crystal; case; functional; remark; density of states within about 0.4 eV of the Fermi level [states/eV per atom]; spin polarisation near the Fermi level [%]; net spin moment of the cell [μB]; largest spin moment on one atom [μB]
L12 Fe₃Pt; Si substitutional on Fe, 1 in 24; HSE06; doubtful: the cell isn't fully relaxed; 0.387; -44.73; 74.28; 3.418